Computed values

cubic ordered Cd0.25Zn0.75O in P-43m | GGA-PBEsol | lowest optical phonon at the zone centre (negative if imaginary) 95.50 cm⁻¹
tetragonal BaPbZrHfO6 in I-4 | MACE-MPA-0+D3(BJ) (machine-learned potential) | lowest optical phonon at the zone centre (negative if imaginary) -59.92 cm⁻¹
tetragonal ordered Ge0.5Sn0.5Se0.25Te0.75 in P4/mmm | MACE-MPA-0 (machine-learned potential) | lowest optical phonon at the zone centre (negative if imaginary) -99.32 cm⁻¹
purple plague (AuAl2) in Fm-3m, uniaxially strained by +0.5% along [111] | EAM (force field) | lowest optical phonon at the zone centre (negative if imaginary) 166.9 cm⁻¹
wurtzite AlAs in P63mc | revPBE+D3(BJ) | lowest optical phonon at the zone centre (negative if imaginary) 67.14 cm⁻¹
WSe2, isolated sheet | optB88-vdW | lowest optical phonon at the zone centre (negative if imaginary) 166.2 cm⁻¹
BaCaTiO4 in I4mm, on the lattice of BaSrTiO4 | GGA-PBEsol | lowest optical phonon at the zone centre (negative if imaginary) -114.6 cm⁻¹ | mean electronic relative permittivity 5.144 | long-wavelength refractive index (mean over directions) 2.268 | birefringence (extraordinary less ordinary index) -0.053
Si2GeSn in P3m1 | MACE-MPA-0 (machine-learned potential) | lowest optical phonon at the zone centre (negative if imaginary) 76.39 cm⁻¹
vacancy-ordered double perovskite Cs2TeCl6, biaxially strained by -2% in the (001) plane | r²SCAN | lowest optical phonon at the zone centre (negative if imaginary) 46.11 cm⁻¹ | mean electronic relative permittivity 3.189 | long-wavelength refractive index (mean over directions) 1.786 | birefringence (extraordinary less ordinary index) -0.001
corundum-type In2O3 in R-3c, +3.6% biaxial strain in the (0001) plane | GGA-PBE | lowest optical phonon at the zone centre (negative if imaginary) 111.1 cm⁻¹
InGaP2 in P3m1 | GFN1-xTB (tight binding) | lowest optical phonon at the zone centre (negative if imaginary) 40.63 cm⁻¹
HfZrO4 in Pc, +1% biaxial strain in the (010) plane, other dimensions held | r²SCAN | lowest optical phonon at the zone centre (negative if imaginary) 107.8 cm⁻¹ | mean electronic relative permittivity 4.683 | long-wavelength refractive index (mean over directions) 2.164